Relaxed structures from a DFT study of the step SiMe3(NMe2) → SiMe3* + NMe2* on bare InP(110)

They can include metastable forms, forms that only their symmetry keeps from distorting, and reference structures, such as a clean host or a free molecule. Many lattices were held, and may come from another functional. Learned potentials proposed many of the starting structures, and made any amorphous part.

A slab (5 C, 15 H, 30 In, 1 N, 30 P and 1 Si atoms), relaxed in r2SCAN+rVV10 with the first 24 atoms held:
82
Lattice="12.4857 0 0 0 11.7716 0 0 0 23" pbc="T T F"
P 2.082 1.655 4.75
P 6.243 1.657 4.751
P 10.404 1.655 4.75
P 2.081 7.544 4.752
P 6.243 7.545 4.751
P 10.405 7.544 4.752
In 0 0.414 5.4
In 4.163 0.413 5.401
In 8.323 0.413 5.401
In 0 6.3 5.401
In 4.162 6.301 5.401
In 8.323 6.301 5.401
In 2.083 2.927 6.98
In 6.243 2.928 6.981
In 10.403 2.927 6.98
In 2.08 8.813 6.984
In 6.243 8.815 6.982
In 10.406 8.813 6.984
P 0 4.403 7.058
P 4.162 4.407 7.061
P 8.323 4.407 7.061
P 0 10.294 7.063
P 4.161 10.292 7.063
P 8.325 10.292 7.063
In 0.001 0.02 9.134
In 4.166 0.016 9.141
In 8.319 0.002 9.145
P 2.086 1.516 9.143
P 6.246 1.513 9.143
P 10.397 1.501 9.132
In 8.317 5.884 9.149
In 12.477 5.895 9.132
P 2.084 7.377 9.138
P 6.241 7.382 9.121
P 10.396 7.387 9.144
In 4.172 5.875 9.185
P 8.315 4.408 11.239
P 12.48 4.355 11.182
In 2.089 8.855 11.234
P 4.177 10.296 11.229
P 8.302 10.285 11.216
P 12.472 10.289 11.201
In 2.137 2.942 11.298
In 6.208 2.943 11.293
In 10.376 2.901 11.291
P 4.174 4.468 11.297
In 6.23 8.764 11.281
In 10.391 8.821 11.288
In 12.351 6.2 12.847
In 4.146 0.428 12.883
In 8.281 0.403 12.882
In 12.441 0.408 12.863
In 8.306 6.315 12.892
P 2.11 7.28 13.274
In 4.391 5.964 13.399
P 2.042 1.637 13.499
P 10.368 1.645 13.533
P 6.221 1.669 13.538
P 10.396 7.545 13.544
P 6.301 7.625 13.528
H 12.292 9.588 14.55
H 1.28 10.617 14.45
H 4.057 9.581 14.985
C 0.747 9.86 15.039
H 2.389 4.303 15.097
Si 1.886 8.386 15.245
N 4.258 5.231 15.349
H 3.698 3.169 15.454
C 3.318 4.185 15.666
C 3.571 8.99 15.768
H 5.991 4.106 15.918
H 6.189 5.877 15.874
H 4.231 8.15 15.999
H 0.517 10.304 16.014
C 5.484 5.071 16.103
H 0.172 6.865 16.212
C 1.18 7.19 16.488
H 1.824 6.312 16.579
H 3.06 4.207 16.739
H 3.482 9.618 16.662
H 5.272 5.119 17.183
H 1.115 7.67 17.471

A slab (5 C, 15 H, 30 In, 1 N, 30 P and 1 Si atoms), relaxed in rev-vdW-DF2 with the first 24 atoms held:
82
Lattice="12.4857 0 0 0 11.7716 0 0 0 23" pbc="T T F"
P 2.082 1.655 4.75
P 6.243 1.657 4.751
P 10.404 1.655 4.75
P 2.081 7.544 4.752
P 6.243 7.545 4.751
P 10.405 7.544 4.752
In 0 0.414 5.4
In 4.163 0.413 5.401
In 8.323 0.413 5.401
In 0 6.3 5.401
In 4.162 6.301 5.401
In 8.323 6.301 5.401
In 2.083 2.927 6.98
In 6.243 2.928 6.981
In 10.403 2.927 6.98
In 2.08 8.813 6.984
In 6.243 8.815 6.982
In 10.406 8.813 6.984
P 0 4.403 7.058
P 4.162 4.407 7.061
P 8.323 4.407 7.061
P 0 10.294 7.063
P 4.161 10.292 7.063
P 8.325 10.292 7.063
In 0.007 0.015 9.163
In 4.171 0.012 9.162
In 8.324 0 9.167
P 2.091 1.526 9.17
P 6.251 1.521 9.167
P 10.401 1.513 9.159
In 4.173 5.867 9.209
In 8.309 5.883 9.17
In 12.478 5.895 9.157
P 2.087 7.387 9.164
P 6.237 7.396 9.15
P 10.393 7.394 9.165
P 12.483 4.363 11.226
P 12.473 10.284 11.249
In 6.207 2.93 11.346
In 10.371 2.902 11.343
P 8.309 4.419 11.283
In 6.234 8.746 11.349
In 2.099 8.843 11.295
In 10.391 8.797 11.342
P 4.187 10.299 11.269
P 8.304 10.284 11.26
In 2.143 2.937 11.353
P 4.179 4.483 11.357
In 12.436 0.417 12.922
In 12.357 6.195 12.934
In 4.156 0.426 12.956
In 8.291 0.396 12.961
In 8.311 6.309 12.986
P 2.13 7.285 13.373
In 4.412 5.947 13.505
P 2.044 1.656 13.588
P 6.23 1.691 13.634
P 10.37 1.68 13.625
P 6.305 7.648 13.642
P 10.404 7.571 13.646
H 1.244 10.644 14.605
H 12.266 9.578 14.702
H 4.069 9.624 15.13
H 2.388 4.281 15.218
C 0.731 9.858 15.187
Si 1.895 8.387 15.362
N 4.276 5.199 15.466
H 3.7 3.129 15.583
C 3.325 4.158 15.789
C 3.583 9.006 15.905
H 6.014 4.06 16.036
H 6.222 5.844 15.978
H 4.256 8.163 16.13
C 5.508 5.037 16.217
H 0.502 10.281 16.182
H 0.193 6.821 16.324
C 1.201 7.167 16.608
H 1.865 6.294 16.707
H 3.476 9.622 16.816
H 3.067 4.189 16.872
H 5.298 5.094 17.307
H 1.121 7.654 17.596

A slab (5 C, 15 H, 30 In, 1 N, 30 P and 1 Si atoms), relaxed in PBEsol with the first 24 atoms held:
82
Lattice="12.4857 0 0 0 11.7716 0 0 0 23" pbc="T T F"
P 2.082 1.655 4.75
P 6.243 1.657 4.751
P 10.404 1.655 4.75
P 2.081 7.544 4.752
P 6.243 7.545 4.751
P 10.405 7.544 4.752
In 0 0.414 5.4
In 4.163 0.413 5.401
In 8.323 0.413 5.401
In 0 6.3 5.401
In 4.162 6.301 5.401
In 8.323 6.301 5.401
In 2.083 2.927 6.98
In 6.243 2.928 6.981
In 10.403 2.927 6.98
In 2.08 8.813 6.984
In 6.243 8.815 6.982
In 10.406 8.813 6.984
P 0 4.403 7.058
P 4.162 4.407 7.061
P 8.323 4.407 7.061
P 0 10.294 7.063
P 4.161 10.292 7.063
P 8.325 10.292 7.063
In 0.003 0.027 9.127
In 4.165 0.025 9.131
In 8.318 0.015 9.134
P 2.085 1.521 9.139
P 6.245 1.518 9.139
P 10.4 1.508 9.126
In 8.317 5.888 9.142
In 12.481 5.9 9.123
P 2.089 7.377 9.129
P 6.243 7.383 9.116
P 10.398 7.386 9.133
In 4.177 5.877 9.169
P 0.005 4.363 11.17
P 8.317 4.411 11.228
In 2.1 8.859 11.218
P 4.189 10.296 11.209
P 8.301 10.285 11.196
P 12.479 10.288 11.183
In 2.146 2.947 11.29
In 6.21 2.949 11.284
In 10.385 2.916 11.275
P 4.177 4.476 11.284
In 6.236 8.761 11.272
In 10.394 8.83 11.263
In 4.166 0.442 12.842
In 8.297 0.424 12.829
In 12.455 0.428 12.816
In 12.349 6.239 12.8
In 8.309 6.333 12.857
P 2.113 7.296 13.259
In 4.383 5.975 13.379
P 2.059 1.642 13.487
P 6.237 1.676 13.52
P 10.381 1.655 13.506
P 6.3 7.626 13.525
P 10.396 7.572 13.518
H 1.258 10.647 14.45
H 12.272 9.581 14.539
H 4.067 9.585 15.001
C 0.729 9.87 15.038
H 2.36 4.314 15.069
Si 1.877 8.397 15.24
N 4.247 5.224 15.318
H 3.668 3.158 15.428
C 3.3 4.192 15.639
H 6.183 5.881 15.823
C 3.571 8.976 15.776
H 5.978 4.096 15.904
H 4.222 8.109 15.982
H 0.485 10.306 16.023
C 5.468 5.075 16.072
H 0.144 6.866 16.178
H 1.808 6.288 16.535
C 1.163 7.179 16.465
H 3.043 4.218 16.724
H 3.491 9.584 16.695
H 5.258 5.143 17.163
H 1.103 7.645 17.465
